Calculated properties

We ran HSE06 on NiCa2O3F [P4/nmm] and found that its bulk modulus B is 131 GPa.